Ga<sub>3</sub>Ti, (100)-oriented film, about 8 Å thick, with Al for the outermost Ga
functional: DFT-PBEsol
average nearest-neighbor distance ⟨d<sub>NN</sub>⟩: 2.672 Å
vertical distance between the top and bottom atoms: 5.856 Å
distance from a substituted site to the nearest host atom in the film: 2.692 Å

(100)-oriented BiCuAu surface (P4/nmm, no. 129), 8.4 Å film
functional: DFT-PBEsol
average nearest-neighbor distance ⟨d<sub>NN</sub>⟩: 2.677 Å
geometric slab thickness excluding atomic radii: 6.414 Å
smallest interatomic separation: 2.597 Å

(11-20)-oriented WTaN<sub>2</sub> surface (P-6m2, no. 187), 7.2 Å film
functional: DFT-PBEsol
average nearest-neighbor distance ⟨d<sub>NN</sub>⟩: 2.107 Å
geometric slab thickness excluding atomic radii: 5.667 Å
smallest interatomic separation: 2.020 Å

(100)-oriented FeB-type ZrGe surface, 3.5 Å film
functional: DFT-PBEsol
average nearest-neighbor distance ⟨d<sub>NN</sub>⟩: 2.648 Å
geometric slab thickness excluding atomic radii: 1.893 Å
smallest interatomic separation: 2.648 Å

(100)-oriented AgO<sub>4</sub>I surface (I-42m, no. 121), 5.2 Å film
functional: DFT-PBEsol
average nearest-neighbor distance ⟨d<sub>NN</sub>⟩: 1.886 Å
geometric slab thickness excluding atomic radii: 4.634 Å
smallest interatomic separation: 1.801 Å

(100)-oriented Al<sub>2</sub>Ga<sub>2</sub>InP<sub>5</sub> surface (Imm2, no. 44), 5.9 Å film
functional: DFT-PBEsol
average nearest-neighbor distance ⟨d<sub>NN</sub>⟩: 2.370 Å
geometric slab thickness excluding atomic radii: 4.507 Å
smallest interatomic separation: 2.329 Å

(001)-oriented α-Al surface, 4.0 Å film
functional: DFT-PBEsol
average nearest-neighbor distance ⟨d<sub>NN</sub>⟩: 2.838 Å
geometric slab thickness excluding atomic radii: 2.080 Å
smallest interatomic separation: 2.838 Å

NbW2 (Fmmm), (010) surface, 6.8 Å film
functional: DFT-PBE
average nearest-neighbor distance ⟨d<sub>NN</sub>⟩: 2.747 Å
geometric slab thickness excluding atomic radii: 4.668 Å
smallest interatomic separation: 2.711 Å

Sc<sub>2</sub>Te<sub>3</sub> (R-3m, no. 166), nanosheet, 3 layers
functional: PBE+D3(BJ)
average nearest-neighbor distance ⟨d<sub>NN</sub>⟩: 2.861 Å
vertical distance between the top and bottom atoms: 26.82 Å
mean interlayer spacing ⟨d⟩: 9.954 Å

Ge3SSeTe (11-20) (P3m1), 4.0 Å slab
functional: DFT-PBEsol
average nearest-neighbor distance ⟨d<sub>NN</sub>⟩: 2.526 Å
geometric slab thickness excluding atomic radii: 2.373 Å
smallest interatomic separation: 2.414 Å

(11-20)-oriented GaInPAs surface (R3m, no. 160), 6.2 Å film
functional: DFT-PBE
average nearest-neighbor distance ⟨d<sub>NN</sub>⟩: 2.441 Å
geometric slab thickness excluding atomic radii: 4.644 Å
smallest interatomic separation: 2.340 Å

(010)-oriented NiPdSi<sub>2</sub> surface (P2<sub>1</sub>/m, no. 11), 10.2 Å film
functional: DFT-PBEsol
average nearest-neighbor distance ⟨d<sub>NN</sub>⟩: 2.291 Å
geometric slab thickness excluding atomic radii: 8.331 Å
smallest interatomic separation: 2.204 Å

wurtzite CdTe (P63mc), (10-10) surface, 8.1 Å film
functional: DFT-PBE
average nearest-neighbor distance ⟨d<sub>NN</sub>⟩: 2.795 Å
geometric slab thickness excluding atomic radii: 5.981 Å
smallest interatomic separation: 2.749 Å

LaY (R3m), (11-20) surface, 3.7 Å film
functional: DFT-PBE
average nearest-neighbor distance ⟨d<sub>NN</sub>⟩: 3.434 Å
geometric slab thickness excluding atomic radii: 2.228 Å
smallest interatomic separation: 3.352 Å

FeAl (Pm-3m), (110) surface, 6.0 Å film
functional: DFT-PBEsol
average nearest-neighbor distance ⟨d<sub>NN</sub>⟩: 2.450 Å
geometric slab thickness excluding atomic radii: 4.272 Å
smallest interatomic separation: 2.432 Å

(11-20)-oriented beta-NaS surface, 11.3 Å film
functional: DFT-PBE
average nearest-neighbor distance ⟨d<sub>NN</sub>⟩: 2.484 Å
geometric slab thickness excluding atomic radii: 8.963 Å
smallest interatomic separation: 2.166 Å

(10-10)-oriented L11 CuNi surface (R-3m, no. 166), 5.7 Å film
functional: DFT-PBEsol
average nearest-neighbor distance ⟨d<sub>NN</sub>⟩: 2.410 Å
geometric slab thickness excluding atomic radii: 4.796 Å
smallest interatomic separation: 2.350 Å

Ti2Mo2CN (I-4m2), (100) surface, 4.2 Å film
functional: DFT-PBEsol
average nearest-neighbor distance ⟨d<sub>NN</sub>⟩: 2.014 Å
geometric slab thickness excluding atomic radii: 2.753 Å
smallest interatomic separation: 1.996 Å

(001)-oriented sodalite-type MgO surface, 9.4 Å film
functional: DFT-PBE
average nearest-neighbor distance ⟨d<sub>NN</sub>⟩: 1.932 Å
geometric slab thickness excluding atomic radii: 8.583 Å
smallest interatomic separation: 1.880 Å

(10-10)-oriented In<sub>2</sub>AlGa<sub>3</sub>N<sub>6</sub> surface (P31m, no. 157), 4.9 Å film
functional: DFT-PBEsol
average nearest-neighbor distance ⟨d<sub>NN</sub>⟩: 1.910 Å
geometric slab thickness excluding atomic radii: 3.271 Å
smallest interatomic separation: 1.847 Å

(100)-oriented SnCu<sub>3</sub> surface (Pmmn, no. 59), 8.7 Å film
functional: DFT-PBE
average nearest-neighbor distance ⟨d<sub>NN</sub>⟩: 2.639 Å
geometric slab thickness excluding atomic radii: 6.941 Å
smallest interatomic separation: 2.592 Å

In2AlSb3 (P3m1), (11-20) surface, 4.5 Å film
functional: DFT (LDA)
average nearest-neighbor distance ⟨d<sub>NN</sub>⟩: 2.674 Å
geometric slab thickness excluding atomic radii: 2.988 Å
smallest interatomic separation: 2.595 Å

α-TiCl3 (R-3), sheet, 1 layer
functional: PBE+D3(BJ)
average nearest-neighbor distance ⟨d<sub>NN</sub>⟩: 2.415 Å
vertical distance between the top and bottom atoms: 2.825 Å
lattice constant a: 5.957 Å

(110)-oriented NaCl-type ThS surface, 4.0 Å film
functional: DFT (r2SCAN)
average nearest-neighbor distance ⟨d<sub>NN</sub>⟩: 2.845 Å
geometric slab thickness excluding atomic radii: 2.507 Å
smallest interatomic separation: 2.845 Å